| compound | space group | system | theory | surface energy per unit area [J m⁻²] |
|---|---|---|---|---|
| trigonal Mg3HfCu8 | #156 | (10-10)-oriented surface | r²SCAN | 1.52 |